DFT results

| crystal | space group | functional | result |
|---|---|---|---|
| Hf-Cu compound HfCu | #67 | r2SCAN meta-GGA | volume 16.7 A^3/atom |
| CsK2Br3 (cesium potassium bromide) | #164 | WC | calculated band gap Eg 4.22 eV |